DFT (PBE) predicts that IrRu$_{4}$ [P-3m1, trigonal] (uniaxial [0001] strain of -1%) has a density of states within about 0.2 eV of the Fermi level of 0.827 states/eV per atom, an energy relative to the unstrained cell of 2.634 meV/atom and a uniaxial stress, positive in tension of -5.940 GPa.
DFT (PBE) gives Ti$_{4}$AlC$_{2}$Bi [P-6m2, hexagonal] (using the Ti$_{4}$AlC$_{2}$Sb cell parameters) a density of states within about 0.2 eV of the Fermi level of 0.419 states/eV per atom.